Q: What does r2SCAN give for the (210) surface of NbRhP [Pnma] (ending in P over Nb)?
A: The work function is 4.45 eV.